Task: estimate the SevenNet-0 (machine-learned potential) result for Ca2RuNbO6 (P4/mmm) (at 1.5 GPa).
Answer: V/N 12.6 Å³/atom

Task: estimate the DFT (PBEsol) result for LiCs2SbBr6 (P4/mmm).
Answer: V/N 34.4 Å³/atom